Calculated properties

When the Si–F complex (Si(Zr)–F(i)) in monoclinic ZrO2 (charge -1, C1 symmetry, atom: the defect's F, with 1 Si and 7 O as neighbours) is calculated with DFT-r2SCAN, the Einstein frequency along the stiffest axis (all other atoms fixed) is 798 cm^-1, the middle principal Einstein frequency of the atom with the rest of the lattice held fixed is 360 cm^-1 and the ν̃_E (softest axis, all other atoms fixed) is 342 cm^-1.
When a freestanding NW (wire axis ∥ [100], D = 1.15 nm) of Al3Hf in I4/mmm, tetragonal (D022, Al18Hf6 per repeat unit, i.e. 24 atoms) is calculated with PBEsol on rescaled r2SCAN geometries (remark: this method missed its lab check on elements' work functions; partly reconstructed from the ideal cut), the workfunction ϕ is 3.92 eV.
When Si(NHSiH3)(NH2)2-NHSiH3 + HO2⁻ (O-O intact) in aqueous solution, Si-N bond cleavage (silicon nitride cluster model) (with 3 extra explicit water molecules and 1 M etchant, via an associative route other than the lowest route identified) is calculated with LC-ωPBE-D3(BJ)/SMD//B3LYP-D4 (remark: this method missed its lab check; ωB97M-V's Si-N barriers are far below those from measured etch rates), the Gibbs free energy of activation ΔG‡ at 25 °C for the greatest climb from the reactants or any previously reached minimum is 62.9 kJ mol⁻¹.
When Mg on Hf's site next to Ti on Hf's site in monoclinic HfO2 in P21/c (net spin 0 μB at charge 0 and 1 μB at charge -1, in a metastable form at charge -1) is calculated with DFT-r2SCAN (remark: one charge is never the lowest (negative U); the carrier moves to other atoms on the way, and a lower barrier may exist; one vibration describes it poorly; from an extrapolated curve; such barriers missed their lab check, and real ones can be far lower), the nonradiative electron capture barrier in the Marcus approximation, charge state 0 before capture is 0.10 eV.
When the aqueous half-reaction [Cu(HO2)(H2O)5]²⁺ + e⁻ ⇌ [Cu(HO2)(H2O)4]⁺ + H2O (ligand, in any protonation state: peroxide) is calculated with LC-ωPBE-D3(BJ)/SMD//B3LYP-D4 with no outer waters and a literature proton hydration energy (remark: the same calculation in ωB97M-V/SMD missed its lab check; the method's mean absolute error on like measurements is 0.44 V; a ligand is largely a radical, so the oxidation state is only formal), the standard reduction potential vs. SHE is 1.36 V.
We ran ωB97X-D3(BJ) on the gas-phase ligand exchange TaF5 + In(CH3)3 → Ta(CH3)F4 + In(CH3)2F and found that its entropy of reaction at 298 K and 1 bar is 7.1 J/(mol K) and its ZPE contribution to the enthalpy of reaction is 0.9 kJ mol⁻¹.
When the Ru(C2H5)Cl(CO)3 adsorbate on the Al/Ru-terminated RuAl(110) facet is calculated with optB88-vdW//rev-vdW-DF2 (remark: the same calculation in rev-vdW-DF2 missed its lab check; a ligand is bound by another atom than usual), the formation energy relative to Ru(s), CH4(g), H2O(g), HCl(g) and H2(g) is 2.68 eV.
We ran PBEsol ΔSCF on r2SCAN geometries on As on Ga's site next to O on As's site in zinc-blende GaAs in F-43m (charge -1, atom: O with 2 Ga at 1.89 Å, part of the defect) (remark: such values missed their lab check; one k-point can split like atoms by about 0.3 eV; less sure, as charge may have moved towards the hole) and found that its O 1s core-level shift with respect to O_As in the +1 charge state is -1.37 eV.
We ran harmonic transition-state theory on RPBE//rev-vdW-DF2 on the reaction CH3CH2CH* → CH3CH2C* + H* on Al/Cu-terminated η2-CuAl(001) (axes b < c < a) and found that its lg(k_fwd/s⁻¹) at 200 °C is -4.4, its lg(k_fwd/s⁻¹) at 300 °C is -1.3, its lg(k_fwd/s⁻¹) at 400 °C is 0.9 and its log10 kb (s⁻¹ per site, unit coverages) at 300 °C is 3.0.
We ran HSE06-D3(BJ)//r2SCAN+rVV10 on the ligand transfer F* + SiCl4 → Cl* + SiFCl3, which hands Cl to a top Mg atom (originally bonded to 5 F) on MgF2(110) (1.58 nm² cell) (remark: not checked against measurements) and found that its energy of the most stable bound configuration located relative to reactants at infinite separation is -1.18 eV.
We ran DFT-HSE06 on P on Si's site next to S on C's site in 4H-SiC in P63mc (in its lowest form at each charge) (remark: the pair may not be bound; not checked against measurements) and found that its relaxation volume for q = +3, EF at the VBM is 7.6 Å^3, its trace of the relaxation volume tensor for q = +3, EF at the CBM is 8.8 Å^3, its change in formation energy per unit tensile biaxial strain in the (001) plane for charge state +3 with the Fermi level at the valence band maximum is -310 meV/%, its minimum ∂E_form/∂ε over orientations, uniaxial tension along [100] with lateral relaxation, charge state +3, Fermi level at Ev is -127 meV/% and its max ∂E_form/∂ε for [100] uniaxial stress, tension positive, maximum taken over orientations, charge state q = +3, εF = VBM is -114 meV/%.
When one extra P atom in TiSi2 in Cmcm, orthorhombic (Si-site kick-out, with the displaced Si kept in the cell) is calculated with DFT-r2SCAN, the off-site displacement of P relative to the nearest Si site of the defect-free lattice is 0.37 Å.
We ran DD-r2SCAN on the Al–Hf complex (Al(Y)–Hf(Y)) in cubic Y2O3 in Ia-3, cubic (minimum-energy configuration at every charge state) (remark: not checked against measurements) and found that its lowest eigenvalue of the elastic dipole tensor in charge state -1, with the Fermi level at the VBM (positive for lattice expansion) is -9.1 eV, its P2 (principal elastic dipole components ordered P1 ≤ P2 ≤ P3, positive = expansive), q = -1, EF = E_VBM is 2.1 eV and its maximum eigenvalue of the elastic dipole tensor Pij for q = -1 and EF = E_VBM (positive = expansive) is 3.6 eV.
We ran optB88-vdW//rev-vdW-DF2 on bond scission in (CH3)2NNH2* to give N(CH3)2* and NH2* on Rh(111) with a pre-existing CH2CHCH2 adlayer of density 3.0 nm⁻² (periodic surface cell of 1.01 square nanometres) (remark: the same calculation in rev-vdW-DF2 missed its lab check on clean surfaces' barriers) and found that its barrier height from the adsorbed reactant to the transition state is 0.42 eV and its transition-state energy relative to that on the clean surface, both referenced to the gas phase is 0.82 eV.
We ran G0W0@ωB97X-D3(BJ)//ωB97X-D3(BJ) on gaseous MnCp(CO)(CNMe) (name: carbonyl(cyclopentadienyl)(methyl isocyanide)manganese) (remark: not checked against measurements; a ground state's spin is unsure) and found that its ionisation energy of occupied level 7, counted from the highest, degenerate levels grouped is 8.8 eV, its ionisation energy of occupied level 8, counted from the highest, degenerate levels grouped is 9.2 eV, its ionisation energy of occupied level 9, counted from the highest, degenerate levels grouped is 12.6 eV, its ionisation energy of occupied level 10, counted from the highest, degenerate levels grouped is 12.7 eV, its ionisation energy of occupied level 11, counted from the highest, degenerate levels grouped is 13.0 eV and its ionisation energy of occupied level 12, counted from the highest, degenerate levels grouped is 13.5 eV.
When monolayer Pb2SeTe in the SnS structure, Pb and Se on top, Pb and Te at the bottom (diagonally polarized form, fully relaxed) is calculated with DFT-r2SCAN (remark: not checked against measurements), the energy relative to the polar phase is 3.93 meV per 4-atom cell.
When an O atom (neighbours Ga at 1.83 Å (which has 4 O), In at 2.05 Å (5 O), In at 2.14 Å (6 O)) in amorphous multicomponent oxide with In, Ga and Zn cations in a mole ratio of 3:2:1 (defect-free, melt-quenched sample 1, broadened by 1 eV, energy scale aligned to the experimental peak of ZnO) is calculated with r2SCAN with a full core hole (remark: not checked against measurements; a learned potential made the glass), the peak absorption cross section at the oxygen K edge (1st peak out of 3) is 0.83 Mb, the O K-edge XAS intensity at the top of peak 2 of 3 (as a cross section) is 1.30 Mb and the oxygen K-edge X-ray absorption cross section at peak 3 of 3 is 0.44 Mb.
When a 4-layer stack of GaS in AbbA BccB AbbA BaaB stacking (sites lettered from the bottom, anions in capitals) is calculated with rev-vdW-DF2 (remark: not checked against measurements; this method probably binds layers somewhat too strongly), the areal binding energy per interlayer interface is 15.85 meV/Å².
When a ferroelectric Pca2_1 Hf0.5Zr0.5O2(001) film sandwiched between W(110) electrodes under short-circuit conditions (8 cation planes thick, ordered alloy, bcc W strained to fit the film, abrupt single-domain model, polarization counted from cubic fluorite, with Hf in place of all the outermost cations at its top interface, polarized away from the top interface) is calculated with TASK on r2SCAN+rVV10 geometries (remark: not checked against measurements), the out-of-plane electric field in the film (negative when opposite to the polarization) is 3.4 MV/cm.
We ran RPBE//rev-vdW-DF2 on the reaction Ir(acac)(CO)2* → Ir(acac)(CO)* + CO* on Ir(111) precovered with 5.6 CO per nm² (1.61 nm² cell, acac: acetylacetonate) and found that its transition-state level on the energy profile, with the gas-phase reactant as zero is 0.98 eV and its transition-state energy relative to that on the clean surface, both referenced to the gas phase is 1.16 eV.
We ran r2SCAN+rVV10 on layered hexagonal (held flat) GaN with Mg on 8.33% of the cation sites and Ti on 8.33% of the cation sites (clamped to the wurtzite phase's (0001) plane at +2% biaxial strain, one quasi-random Ga40Mg4Ti4N48 cell) (remark: not checked against measurements) and found that its unit-cell dimension a is 3.268 Å and its unit-cell dimension along the c axis is 4.749 Å.
We ran r2SCAN+rVV10 on an N atom (bonded to 2 C and Si) of intact adsorbed SiH3(NiPr2) on distorted cubic TaN(100) without adsorbates (adsorbate coverage of 0.65 per nm²) (remark: the thin slab distorts; the surface is metastable, as it has a lower form; at best metastable, as a reacted form is lower) and found that its bond length d(N-C) is 1.49 Å, its bond length d(N-Si) is 1.74 Å and its height h above the top non-H atom of the adsorbate-free slab is 2.4 Å.
We ran DFT-HSE06 on a Si dangling bond (backed by three C) with added OH near the interface of Al2O3 on 4H-SiC(0001) (0.9 Å into the 4H-SiC from interface 1, the Si face, (0001), of 4H-SiC against Al2O3) (remark: one site in one model; the passivant also bonds to other atoms; its depth differs with its charge) and found that its net spin magnetic moment in charge state 0 is 0.00 μB.
We ran r2SCAN+rVV10 on the band of the bend of OH bonded to Si (the higher in wavenumber of 2 such; one mode per cell) at the reacting site before the step Zn-O-H* + Hf(NMe2)4 → Zn-O-Hf(NMe2)3* + HNMe2 (earlier: ZnMe2 binds at O-H and loses Me as CH4, then H2O replaces the grafted group's Me with OH, releasing CH4) on (101) surface of α-cristobalite SiO2 with 4.9 Q³ silanols/nm² (slab model with a cell area of 1.6 nm²) (remark: not checked against measurements) and found that its IR intensity per cell from the dynamic dipole normal to the surface is 16 km/mol.
We ran HSE06 ΔSCF on r2SCAN geometries on an O atom (of a hydroxyl; neighbours Ga at 1.96 Å (which has 5 O), Ga at 1.97 Å (6 O), Ga at 2.33 Å (5 O); H at 0.966 Å; 0.97 Å from the defect) at interstitial H (charge -1; as a hydroxyl; nearest metals Ga at 2.5 Å, Ga at 2.6 Å, Ga at 2.9 Å, Ga at 3.2 Å and Ga at 3.2 Å) in non-crystalline Ga2O3 (remark: a learned potential made the glass; it may ionize in a larger cell; metals trap two of the electrons; without the cell's charged background, about 0.2 eV higher per unit of positive charge) and found that its ΔEB(O 1s) with respect to the pristine-film O average is 1.02 eV.
When the Ga–H complex (Ga(Mg)–H(i)) in MgO in Fm-3m, cubic (charge -2, atom: Ga with 1 H at 1.69 Å, 6 O at 2.32 to 2.46 Å and 7 Mg at 2.83 to 2.98 Å, part of the defect) is calculated with DFT-r2SCAN, the net Bader charge on Ga in the ground state is 0.64 e.
When a surface Ge atom (bonded to 3 Si, and to Zn of the adsorbate; 0.1 Å below the adsorbate-free surface's top heavy atom) beside intact adsorbed ZnEt2 on clean p(2×2)-reconstructed Si0.5Ge0.5(100) surface with asymmetric dimers (adsorbate coverage of 0.82 per nm²) is calculated with r2SCAN ΔSCF on r2SCAN+rVV10 geometries (remark: its lab check passed, but had no case like this; one random arrangement of the alloy; a 3p hole stands in for the 3d one; at best metastable, as a reacted form is lower), the Ge 3d5/2 binding energy (referenced to the vacuum level of the adsorbate-free surface, calibrated to one measured line) is 33.35 eV, the EB(Ge 3d5/2) − EB(substrate Ge 3d5/2) is -0.57 eV, the initial-state component of the Ge 3d5/2 binding energy shift with respect to the substrate line is -0.57 eV and the ΔBE_final(Ge 3d5/2) vs. substrate peak is 0.00 eV.
We ran DFT-r2SCAN on one Cl atom captured by the C monovacancy in TiC in Fm-3m, cubic (6 Ti and 12 C around the chlorine atom) and found that its smallest ħω of the three localized Cl modes in a rigid host lattice is 45 meV, its energy quantum of the second-highest of the three localised chlorine vibrations with the host held fixed is 45 meV and its ħω_max of the three Cl modes (fixed host) is 45 meV.
When the reaction AsH3(g) → AsH2* + H* (dissociative adsorption; AsH2 goes to the Al rest atom and H to the Al adatom) at an adatom and the nearest rest atom (bare Al and bare Al) on clean AlN(0001)-2×2 with Al adatoms (1.00 nm² cell) is calculated with HSE06-D3(BJ)//r2SCAN+rVV10 (remark: its k-points omit Γ, so the gap may be too wide), the calculated energy gap of the unreacted thin slab including surface states is 1.88 eV, the E_HOMO − E_vac of the slab before the reaction step is -4.66 eV, the vacuum-aligned lowest empty level of the slab before the surface reaction is -2.78 eV and the calculated E_gap (thin slab, incl. surface states, TS) is 1.71 eV.
When an O atom (bonded to 3 In; 3.09 Å from the defect) at an O vacancy with one H 2.9 Å away (charge -1; as H on metal; the missing O was bonded to 3 In and 1 Zn; the metals nearest to the vacant site are In at 1.9 Å, In at 2.1 Å, Zn at 2.2 Å, In at 2.2 Å and In at 3.6 Å) in amorphous In-Ga-Zn oxide (In:Ga:Zn = 4:1:1) is calculated with LAK on r2SCAN geometries (remark: such values missed their lab check; a learned potential made the glass; it may ionize in a larger cell; metals trap two of the electrons, and in HSE06 such forms are almost never as stable as charge +1), the ¹⁷O quadrupole coupling constant (C_Q) is 4.51 MHz.
We ran HISS on F on N's site with added H near the interface of Si3N4 on the polar faces of GaN (Si3N4/GaN interface 1, gallium-polar (0001) orientation of the GaN, 3.2 Å into the GaN) (remark: one site in one model; its depth differs with its charge; not checked against measurements) and found that its energy gain on capture of a free H atom (positive if bound) without change of the charge state +2 is 0.23 eV and its Eb vs. free H atom (EF = EV of GaN, positive when bound) is 3.02 eV.
When atomic Cl adsorbed on Si-terminated CoSi2(111) precovered with 1.3 iPr-amd per nm² (1.49 nm² cell, iPr-amd: N,N'-diisopropylacetamidinate) is calculated with rev-vdW-DF2, the net Bader charge of the adsorbate is -0.74 e, the ΔΦ_ads is 0.17 eV and the wavenumber of the stiffest harmonic adsorbate mode is 253 cm^-1.